Calculations on InAl6P4Sb3 (Cm) with hybrid DFT (HSE06) yield a density of 3.702 g/cm³, a mean distance to the nearest neighbour of 2.448 Å, a lattice constant a of 13.70 Å, a lattice constant b of 4.101 Å, a lattice constant c of 12.28 Å and a β of the conventional cell of 95.48 °.

Calculations on Zr2S3Te (Pm) with PET-OMat-S (machine-learned potential) (remark: doubtful: it includes the strain energy of another functional's geometry) yield a formation energy of -1.38 eV per atom.

Calculations on Zr2Ta2SiGe (Cmcm) with hybrid DFT (HSE06) yield a formation energy of -0.79 eV per atom.

Calculations on Ti2Al (Immm) with mBEEF yield a density of states within about 0.2 eV of the Fermi level of 0.689 states/eV per atom and a mean Fermi velocity of 2.583 10⁵ m/s.

With MACE-MPA-0 (machine-learned potential), we obtain for BeZnSn2As4 (I-42m) a lowest optical phonon at the zone centre (negative if imaginary) of 72.43 cm⁻¹.

With DFT (r2SCAN), we obtain for Ba5In (P4/mmm) (remark: without LO-TO splitting) a highest zone-center phonon frequency of 84 cm⁻¹.

Calculations on MgAl2O4 (magnesium aluminium oxide) (R3m) with SCAN (remark: doubtful: it includes the strain energy of another functional's geometry) yield an energy relative to the Fd-3m structure of 47.13 meV/atom.

With DFT-LDA, we obtain for Pt2CuZn (Pmmm) a density of states within about 0.2 eV of the Fermi level of 0.356 states/eV per atom and a mean Fermi velocity of 7.050 10⁵ m/s.